DFT results

crystal, symmetry, method, volume [Å³ per atom]
BaSr2GeI2, C2/m, r2SCAN+rVV10, 40.2